a-In–Ga–Zn–O with cation ratio In:Ga:Zn = 10:1:1, 6 Zn atoms, no defects, quench #3 by r2SCAN (remark: not checked against measurements; a learned potential made the glass) => site-averaged Zn 1s binding energy shift ΔEB neglecting final-state effects for the 3 atoms with a first coordination shell of 4 O, relative to the overall Zn average 0.14 eV, site-averaged Zn 1s binding energy shift ΔEB neglecting final-state effects for the 3 atoms with a first coordination shell of 5 O, relative to the overall Zn average -0.14 eV
a-In–Ga–Zn–O with cation ratio In:Ga:Zn = 2:2:1, 14 Zn atoms, no defects, quench #1 by r2SCAN (remark: not checked against measurements; a learned potential made the glass) => site-averaged Zn 1s binding energy shift ΔEB neglecting final-state effects for the 11 atoms with a first coordination shell of 4 O, relative to the overall Zn average 0.03 eV, site-averaged Zn 1s binding energy shift ΔEB neglecting final-state effects for the 3 atoms with a first coordination shell of 5 O, relative to the overall Zn average -0.10 eV
a-In–Ga–Zn–O with cation ratio In:Ga:Zn = 4:2:3, 24 Zn atoms, no defects, quench #1 by r2SCAN (remark: not checked against measurements; a learned potential made the glass) => site-averaged Zn 1s binding energy shift ΔEB neglecting final-state effects for the 18 atoms with a first coordination shell of 4 O, relative to the overall Zn average -0.03 eV, site-averaged Zn 1s binding energy shift ΔEB neglecting final-state effects for the 5 atoms with a first coordination shell of 5 O, relative to the overall Zn average -0.07 eV